Calculated properties

Q: What does HSE06-D3//r2SCAN+rVV10 give for C$_{2}$H$_{4}$ adsorbed on the α-cristobalite SiO$_{2}$ (101) surface (4.9 single silanols nm⁻²) (coverage 0.61 × 10¹⁴ cm⁻², molecular state) (remark: the same calculation in r2SCAN+rVV10 missed its lab check)?
A: The binding energy to the surface (negative if bound) is -0.38 eV.